Within HSE, CaPtAuAl2(100) (space group P4/nmm) (8.6 Å film) is found to have a calculated VBM–CBM gap of 0.00 eV.
Within HSE, Zr3CP (space group Cmcm) is found to have a calculated VBM–CBM gap of 0.00 eV.
Within HSE, Ba2NH(11-20) (space group P-3m1) (3.9 Å film) is found to have a calculated VBM–CBM gap of 1.23 eV.
Within HLE17, HoH2O2Cl(010) (space group P2_1/m) (3.6 Å film) is found to have a calculated VBM–CBM gap of 1.22 eV.
YRuPbSi (space group P21/m) was studied in HSEsol, where its calculated VBM–CBM gap equals 0.00 eV.
Within r²SCAN, BaSrAu2AsP (space group C222_1) is found to have a calculated VBM–CBM gap of 0.00 eV.
Within HSE, SrCu3(11-20) (space group R-3m) (4.2 Å film) is found to have a calculated VBM–CBM gap of 0.00 eV.
Within BLYP, LaNiGe(100) (space group P4/nmm) (10.5 Å film) is found to have a calculated VBM–CBM gap of 0.00 eV.
Within GGA-PBEsol, AgTeCl5F (space group I4mm) is found to have a calculated VBM–CBM gap of 0.00 eV.
Within r²SCAN, HgZn4Se3Te2 (space group C2) is found to have a calculated VBM–CBM gap of 0.82 eV.
Within HSE, Ge5Si(110) (space group C2/m) (7.6 Å film, hydrogen-capped) is found to have a calculated VBM–CBM gap of 2.40 eV.
Ga2SbP (space group Pmc21) was studied in HSE, where its calculated VBM–CBM gap equals 0.86 eV.